Calculated properties

Calculations on the etch step (*Si)Ge(OH)3 + H2O(g) → *SiH + Ge(OH)4(g) (H2O breaking the last Ge-Si back bond) on mono-H-terminated Si(111), one H per top-layer Si (1.15 nm² cell) with transition-state theory on HSE06-D3(BJ)//r²SCAN+rVV10 (remark: r2SCAN+rVV10 missed its lab check on barriers) yield a log10 of the rate of crossing the barrier in s⁻¹ (from the gas at 1 Torr, per free site, 25 °C) of -24.0, a log10 of the rate of crossing the barrier in s⁻¹ (from the gas at 1 Torr, per free site, 250 °C) of -13.0, a log10 of the rate of crossing the barrier in s⁻¹ (from the gas at 1 Torr, per free site, 600 °C) of -7.1, a log10 of the rate constant of crossing the barrier in s⁻¹ (from the adsorbed state, 25 °C) of -20.3, a log10 of the rate constant of crossing the barrier in s⁻¹ (from the adsorbed state, 250 °C) of -6.6 and a log10 of the rate constant of crossing the barrier in s⁻¹ (from the adsorbed state, 600 °C) of 0.7.